Computed values

rev-vdW-DF2 run on SiH₃Cl adsorbed on (111)-oriented, Ni/Si-terminated NiSi after prior adsorption of 8.6 CO per nm², lateral cell area: 1.16 nm² (remark: the surface itself rearranges) finished: total net Bader charge summed over the adsorbate atoms = 0.03 e, change in surface work function after adsorption = -0.31 eV, harmonic ν_max of the adsorbate = 2232 1/cm
rev-vdW-DF2 run on atomic I on tetragonal-phase MoSi₂(112), Si termination, precovered by 5.6 I per nm², lateral cell area: 1.24 nm² (remark: the surface itself rearranges; the layer rearranges into a higher form than its reference, and a lower one may exist) finished: total net Bader charge summed over the adsorbate atoms = -0.29 e, change in surface work function after adsorption = -0.10 eV, harmonic ν_max of the adsorbate = 144 1/cm
rev-vdW-DF2 run on Ir(CH₂CHCH₂)(CO) on Ir(100) finished: total net Bader charge summed over the adsorbate atoms = -0.18 e, work function shift on adsorption at 1 adsorbate per 1.19 nm² = -0.50 eV, harmonic ν_max of the adsorbate = 3020 1/cm
rev-vdW-DF2 run on N₂H₄ on the methylcyclopentadienyl-modified Rh(211) slab (initial MeCp surface density 1.7 per nm²), lateral cell area: 1.78 nm² (remark: the layer has a lower arrangement that the search missed) finished: total net Bader charge summed over the adsorbate atoms = 0.20 e, change in surface work function after adsorption = -0.54 eV, harmonic ν_max of the adsorbate = 3415 1/cm
r²SCAN+rVV10 run on SiH(NMe2)3 adsorbed on Si0.5Ge0.5(100), with OH on each dimer's Si and H on its Ge, on alternate sides of the row, coverage 0.82 per nm², intact (remark: one random arrangement of the alloy) finished: q_ads (Bader, net) = 0.07 e, VL shift upon adsorption = -0.41 eV
rev-vdW-DF2 run on SiH₂CH₃ on Si-terminated TaSi₂(101̄2) with 11.8 preadsorbed Si atoms per nm², lateral cell area: 1.53 nm² finished: total net Bader charge summed over the adsorbate atoms = 0.24 e, change in surface work function after adsorption = -0.32 eV, harmonic ν_max of the adsorbate = 3022 1/cm
rev-vdW-DF2 run on single O atom adsorbed on Ru(101̄5) with 1.8 preadsorbed C6H5CH2CH3 per nm², 1.69 nm² cell, PhEt: ethylbenzene finished: total net Bader charge summed over the adsorbate atoms = -0.86 e, change in surface work function after adsorption = 0.10 eV, harmonic ν_max of the adsorbate = 543 1/cm
rev-vdW-DF2 run on CH₃CHOH adsorbed on the (110) face of molybdenum with an existing adlayer of 2.3 EtCp/nm², lateral cell area: 1.75 nm² finished: total net Bader charge summed over the adsorbate atoms = -0.56 e, change in surface work function after adsorption = 0.04 eV, harmonic ν_max of the adsorbate = 3514 1/cm
rev-vdW-DF2 run on SiH₃SiHSiH₃ adsorbed on (100)-oriented, Co/Si-terminated CoSi after prior adsorption of 3.4 CO per nm², lateral cell area: 1.17 nm² (remark: an adsorbate has partly split) finished: total net Bader charge summed over the adsorbate atoms = 0.17 e, change in surface work function after adsorption = -0.16 eV, harmonic ν_max of the adsorbate = 2148 1/cm
r²SCAN+rVV10 run on HNMe2 adsorbed on amorphous Si3N4 with 4.3 F and 4.3 NH per nm², intact molecule, surface coverage 0.86 nm^-2 (remark: one small patch, and a learned potential made the glass; the surface is metastable, as it has a lower form) finished: q_ads (Bader, net) = 0.03 e, VL shift upon adsorption = -0.75 eV
r²SCAN+rVV10 run on CHF₃ on a fluorinated bixbyite Y₂O₃(111) slab with 3.1 F in bridging sites per nm², intact molecule, surface coverage 0.52 nm^-2 finished: q_ads (Bader, net) = -0.02 e, VL shift upon adsorption = -0.05 eV
rev-vdW-DF2 run on Al(N(CH3)3) adsorbed on Al/Cu-terminated θ-CuAl2(101) finished: total net Bader charge summed over the adsorbate atoms = 0.59 e, work function shift on adsorption at 1 adsorbate per 1.41 nm² = -1.23 eV, harmonic ν_max of the adsorbate = 3035 1/cm
rev-vdW-DF2 run on CH3C(CH3)N adsorbed on Al-terminated NiAl(100) finished: total net Bader charge summed over the adsorbate atoms = -0.96 e, work function shift on adsorption at 1 adsorbate per 1.0 nm² = -0.83 eV, harmonic ν_max of the adsorbate = 3010 1/cm
rev-vdW-DF2 run on adsorbed Ir atom on the Si-terminated (011) surface of IrSi (cell axes b < a < c) carrying 10.2 preadsorbed P per nm², lateral cell area: 1.57 nm² (remark: the surface itself rearranges; the layer rearranges into a higher form than its reference, and a lower one may exist; an adsorbed state may be short-lived) finished: total net Bader charge summed over the adsorbate atoms = -0.34 e, change in surface work function after adsorption = 0.13 eV, harmonic ν_max of the adsorbate = 173 1/cm
rev-vdW-DF2 run on SiH2Cl adsorbed on Si-terminated CoSi2(111) precovered with 0.7 iPr-dad per nm², 1.49 nm² cell, iPr-dad: 1,4-diisopropyl-1,4-diazabutadiene finished: total net Bader charge summed over the adsorbate atoms = -0.12 e, change in surface work function after adsorption = 0.30 eV, harmonic ν_max of the adsorbate = 2074 1/cm
r²SCAN+rVV10 run on GeH₄ on a-HfO₂ with 6.7 F per nm², intact molecule, surface coverage 0.84 nm^-2 (remark: one small patch, and a learned potential made the glass; the surface is metastable, as it has a lower form) finished: q_ads (Bader, net) = 0.03 e, VL shift upon adsorption = -0.26 eV
rev-vdW-DF2 run on AlH₃Br/D0_23-ZrAl₃(110) (Al-terminated) (remark: some starts fell apart, so it may be short-lived) finished: total net Bader charge summed over the adsorbate atoms = -1.80 e, work function shift on adsorption at 1 adsorbate per 1.47 nm² = 0.26 eV, harmonic ν_max of the adsorbate = 1286 1/cm
r²SCAN+rVV10 run on CF adsorbed on bare cubic TaN(100), distorted, coverage 0.65 per nm², intact (remark: distant slab atoms move, so it may depend on the cell's size; the thin slab distorts; the surface is metastable, as it has a lower form; at best metastable, as a reacted form is lower in r2SCAN+rVV10) finished: q_ads (Bader, net) = -0.51 e, Φ(with adsorbate) − Φ(without adsorbate) = 0.28 eV, absolute value of the Hirshfeld magnetic moment on the adsorbate = 0.00 Bohr magnetons
rev-vdW-DF2 run on AlCl2 adsorbed on Al-terminated Ni2Al3(10-11) finished: total net Bader charge summed over the adsorbate atoms = -0.85 e, work function shift on adsorption at 1 adsorbate per 1.21 nm² = 0.88 eV, harmonic ν_max of the adsorbate = 506 1/cm
rev-vdW-DF2 run on SiHCl2 adsorbed on Si-terminated MnP-type RhSi(011) (axes b < a < c) precovered with 4.4 CH2CHCH2 per nm², lateral cell area: 1.58 nm² (remark: the layer rearranges into a higher form than its reference, and a lower one may exist) finished: total net Bader charge summed over the adsorbate atoms = 0.05 e, change in surface work function after adsorption = 0.15 eV, harmonic ν_max of the adsorbate = 1510 1/cm
rev-vdW-DF2 run on Al(CH₃)₃ adsorbed on the Al/Sc-terminated (111) surface of Al₃Sc precovered with 2.5 Me-amd per nm², 2.03 nm² cell, Me-amd: N,N'-dimethylacetamidinate (remark: the layer rearranges into a higher form than its reference, and a lower one may exist) finished: total net Bader charge summed over the adsorbate atoms = -0.30 e, change in surface work function after adsorption = 0.33 eV, harmonic ν_max of the adsorbate = 2992 1/cm
rev-vdW-DF2 run on SiCl4 adsorbed on Si-terminated Mo3Si(110) precovered with 7.4 Cl per nm², 1.35 nm² cell finished: total net Bader charge summed over the adsorbate atoms = 0.01 e, change in surface work function after adsorption = -0.06 eV, harmonic ν_max of the adsorbate = 595 1/cm
rev-vdW-DF2 run on Ni(CH₂CHCH₂)₂ adsorbed on the N(CH₃)₂-precovered Si-terminated NiSi₂(111) surface (2.6 N(CH₃)₂/nm²), lateral cell area: 1.15 nm² finished: total net Bader charge summed over the adsorbate atoms = -1.23 e, change in surface work function after adsorption = -0.20 eV, harmonic ν_max of the adsorbate = 3104 1/cm
rev-vdW-DF2 run on SiH3N(CH3)2 adsorbed on Ni-terminated δ-Ni2Si(100) (axes b < a < c) precovered with 22.9 Ni per nm², 1.05 nm² cell (remark: a pose with a barely broken bond is lower; an adsorbed state may be short-lived; it may split as it lands) finished: total net Bader charge summed over the adsorbate atoms = 0.12 e, change in surface work function after adsorption = -0.23 eV, harmonic ν_max of the adsorbate = 3033 1/cm
rev-vdW-DF2 run on WOCl4 adsorbed on Si-terminated tetragonal WSi2(112) precovered with 7.2 H per nm², 1.24 nm² cell (remark: the layer rearranges into a higher form than its reference, and a lower one may exist) finished: total net Bader charge summed over the adsorbate atoms = -1.50 e, change in surface work function after adsorption = 0.76 eV, harmonic ν_max of the adsorbate = 707 1/cm
r²SCAN+rVV10 run on SiH(NMe2)3 adsorbed on bare MgO(100), intact molecule, surface coverage 0.71 nm^-2 finished: q_ads (Bader, net) = -0.12 e, VL shift upon adsorption = -0.56 eV
rev-vdW-DF2 run on H₂ on Al-terminated RuAl(100) with 14.9 preadsorbed Al atoms per nm², lateral cell area: 1.07 nm² (remark: the layer is metastable) finished: total net Bader charge summed over the adsorbate atoms = -0.02 e, change in surface work function after adsorption = -0.03 eV, harmonic ν_max of the adsorbate = 4260 1/cm